{"formula": "ordered GaP0.6As0.4", "sg": "R3m, rhombohedral", "xc": "GGA-PBEsol", "bulk modulus [GPa]": 78}
{"formula": "ordered Ba0.5Ca0.5PdO3", "sg": "Amm2, orthorhombic", "xc": "HSE", "density [g/cm³]": 6.590, "mean distance to the nearest neighbour [Å]": 2.098, "lattice constant a [Å]": 7.585, "lattice constant b [Å]": 3.144, "lattice constant c [Å]": 10.28, "mean distance from the Ba site to its 8 nearest neighbours [Å]": 2.639}
{"formula": "ordered Sn0.0625Ge0.75Si0.1875", "sg": "P3m1, trigonal", "case": "biaxially strained by +1.5% in the (0001) plane", "xc": "r²SCAN", "remark": "without LO-TO splitting", "highest zone-center phonon [cm⁻¹]": 393}
{"formula": "Ga2AlP2As", "sg": "Imm2, orthorhombic", "xc": "GGA-PBEsol", "volume [Å³ per atom]": 21.0}
{"formula": "Cd4MnSe2Te3", "sg": "Imm2, orthorhombic", "xc": "PET-OMat-S (machine-learned potential)", "remark": "not the ground state", "volume [Å³ per atom]": 32.8}
{"formula": "ScPO4", "sg": "P2/c", "xc": "GGA-PBEsol", "lowest optical phonon at the zone centre (negative if imaginary) [cm⁻¹]": 151.3, "mean electronic relative permittivity": 4.476, "long-wavelength refractive index (mean over directions)": 2.116}
{"formula": "TaV2N3", "sg": "R32, rhombohedral", "case": "constrained to the TaW2N3 lattice", "xc": "r2SCAN+SOC", "density of states within about 0.2 eV of the Fermi level [states/eV per atom]": 0.072}
{"formula": "ordered Ga0.2Sc0.8N", "sg": "I4/m, tetragonal", "xc": "SevenNet-l3i5 (machine-learned potential)", "volume [Å³ per atom]": 11.3}
{"formula": "GaAl2BP4", "sg": "Pmm2, orthorhombic", "xc": "PET-OMat-S (machine-learned potential)", "volume [Å³ per atom]": 18.3}
{"formula": "Ta3Ru4Cu", "sg": "Pmmm, orthorhombic", "xc": "PET-MAD-S 1.6 (machine-learned potential)", "formation energy [eV per atom]": -0.35}
{"formula": "Cs2MgGeCl6", "sg": "Fm-3m, cubic", "xc": "GGA-PBEsol", "electron effective mass [electron masses]": 0.42}
{"formula": "V2WTa2", "sg": "R-3m, rhombohedral", "xc": "GGA-PBEsol", "density of states within about 0.2 eV of the Fermi level [states/eV per atom]": 1.272, "shear modulus (Hill average) [GPa]": 57.72, "Young's modulus (Hill average) [GPa]": 159.3, "elastic constant C11 [GPa]": 291.1, "elastic constant C12 [GPa]": 180.4, "elastic constant C13 [GPa]": 187.0}